{"formula": "Ta3Mo5", "sg": "I4/mmm", "xc": "DFT (PBEsol)", "C33 [GPa]": 446.0, "C44 [GPa]": 93.93, "Poisson's ratio (Voigt–Reuss–Hill average)": 0.314, "longitudinal sound speed in the polycrystalline material [km s⁻¹]": 5.513, "transverse elastic wave velocity in the polycrystal [km s⁻¹]": 2.873, "elastic Debye temperature θ_D [K]": 379.3}
{"formula": "orthorhombic Ti3Sn (010)", "case": "10.4 Å thick film", "xc": "HSEsol", "workfunction [eV]": 4.12}
{"formula": "Al4AsPSb2", "sg": "P2/m", "xc": "SCAN+rVV10", "average DOS within approximately ±0.4 eV of the Fermi level [states/eV per atom]": 0.331}
{"formula": "ZnTe", "sg": "Pmmn", "case": "Cd atom occupying a Zn lattice site (Cd(Zn)) (site 1 of 2), 1 in every 12 substituted", "xc": "PBEsol+D3(BJ)", "remark": "doubtful: it includes the strain energy of another functional's geometry", "energy of substitution [eV]": -0.07}
{"formula": "β-Ga2Se3", "sg": "Cc", "xc": "hybrid DFT (HSE06)", "computed largest gap near E_F [eV]": 2.097, "computed ε(lowest unoccupied) − ε(highest occupied) [eV]": 2.097, "measured": "band gap = 1.98 eV (β, 300 K, electrical)"}
{"formula": "HfSn2GeO8 (100)", "sg": "Cmmm", "case": "9.9 Å thick film", "xc": "DFT (PBEsol)", "EA [eV]": 5.89}
{"formula": "Co2Al5", "sg": "P63/mmc", "xc": "DFT-LDA", "remark": "doubtful: it includes the strain energy of another functional's geometry", "formation energy [eV per atom]": -0.48, "measured": "formation enthalpy = -70 kcal/mol (hexagonal)"}
{"formula": "Ca4Mg (110)", "sg": "P-421c", "case": "19.9 Å thick film", "xc": "hybrid DFT (HSE06)", "workfunction [eV]": 2.66}
{"formula": "MgAu2O4", "sg": "C2/c", "case": "neutral missing Au atom (v(Au)), 28-atom supercell", "xc": "DFT (PBEsol)", "remark": "doubtful: it relaxed to a cell whose proportions differ from the given one's by over 8%", "total spin magnetic moment of the cell [Bohr magnetons]": 3, "largest on-site spin moment [Bohr magnetons]": 0.549}
{"formula": "Pb8Te", "sg": "I4/mmm", "xc": "DFT-LDA", "remark": "doubtful: it includes the strain energy of another functional's geometry", "formation energy [eV per atom]": 0.02}
{"formula": "Cr5Fe3", "sg": "Cmmm", "case": "(010) surface, 5.9 Å film", "xc": "DFT (r2SCAN)", "remark": "doubtful", "average DOS within approximately ±0.2 eV of the Fermi level [states/eV per atom]": 0.805, "spin polarization near the Fermi level [%]": -32.60, "largest on-site spin moment [Bohr magnetons]": 3.078}
{"formula": "InAlAsSb", "sg": "P3m1", "case": "Mg substituting for In (next to 1 As and 3 Sb), 1 in 8", "xc": "DFT (PBEsol)", "remark": "doubtful: the moment doesn't fit the electron count, so bands are partly filled on this k-mesh", "total spin magnetic moment of the cell [Bohr magnetons]": 0.545, "largest on-site spin moment [Bohr magnetons]": 0.061}
{"formula": "Rh2AgGa2 (100)", "sg": "P4/mbm", "case": "14.2 Å thick film", "xc": "DFT (r2SCAN)", "surface energy [J m⁻²]": 1.78}
{"formula": "Sn4PtS10", "sg": "C2/m", "case": "sheet, 2 layers", "xc": "DFT-LDA", "EA [eV]": 5.12}
{"formula": "Ta12Cr", "sg": "R-3m", "case": "(10-11) surface, 9.2 Å film", "xc": "DFT (r2SCAN)", "average DOS within approximately ±0.2 eV of the Fermi level [states/eV per atom]": 1.037}
{"formula": "NbSn3S8", "sg": "P2/m", "xc": "HSEsol", "average DOS within approximately ±0.4 eV of the Fermi level [states/eV per atom]": 0.133}
{"formula": "Pt4NiCu4", "sg": "I4/mmm", "case": "(001) surface, 5.5 Å film", "xc": "DFT-LDA", "remark": "doubtful: it includes the strain energy of another functional's geometry", "surface energy [J m⁻²]": 2.65}
{"formula": "SnSi3", "sg": "P3m1", "xc": "DFT (PBEsol)", "average DOS within approximately ±0.4 eV of the Fermi level [states/eV per atom]": 0.099}
{"formula": "MgCdZnSe3", "sg": "P3m1", "xc": "GAM", "computed largest gap near E_F [eV]": 1.244, "computed ε(lowest unoccupied) − ε(highest occupied) [eV]": 1.244}
{"formula": "UNi4Zn", "sg": "F-43m", "case": "Lu substituting for U, 1 in 4", "xc": "DFT (r2SCAN)", "average DOS within approximately ±0.4 eV of the Fermi level [states/eV per atom]": 0.963}
{"formula": "TlPS3", "sg": "Immm", "xc": "GW (G0W0@r2SCAN)", "computed largest gap near E_F [eV]": 3.314, "computed ε(lowest unoccupied) − ε(highest occupied) [eV]": 3.314}
{"formula": "GdV6Sn6", "sg": "P6/mmm", "xc": "DFT (PBEsol)", "average DOS within approximately ±0.4 eV of the Fermi level [states/eV per atom]": 0.658, "spin polarization near the Fermi level [%]": -5.82, "largest on-site spin moment [Bohr magnetons]": 7.043}
{"formula": "HfSnPtSe6", "sg": "R3", "case": "sheet, 2 layers", "xc": "HISS", "computed minimum direct energy gap [eV]": 2.260, "direction-averaged hole mass m_h (harmonic mean) [m₀]": 0.345}
{"formula": "Ge2MnSe4", "sg": "R-3m", "case": "Ta atom occupying a Mn lattice site (Ta(Mn)), 1 in every 4 substituted", "xc": "r2SCAN+rVV10", "average DOS within approximately ±0.4 eV of the Fermi level [states/eV per atom]": 0.319, "spin polarization near the Fermi level [%]": 43.21, "total spin magnetic moment of the cell [Bohr magnetons]": 11.83, "largest on-site spin moment [Bohr magnetons]": 4.103}